Computed values

Mo(CO)6 adsorbed on Mo(110) precovered with 9.1 CO per nm², 1.75 nm² cell; rev-vdW-DF2; d_min(Mo_ads-Mo_surf): 2.87 Å; nearest-neighbour C_ads–Mo_surf distance: 2.13 Å; nearest-neighbour O_ads–Mo_surf distance: 2.12 Å; max. Mo-C bond length (adsorbate): 2.15 Å; max. C-O bond length (adsorbate): 1.35 Å
MoH₂ bound to the (001) face of β-Mo₂N terminated by both molybdenum and nitrogen; rev-vdW-DF2; d_min(Mo_ads-Mo_surf): 2.29 Å; nearest-neighbour H_ads–Mo_surf distance: 1.88 Å; d_Mo–H of the adsorbed species: 1.91 Å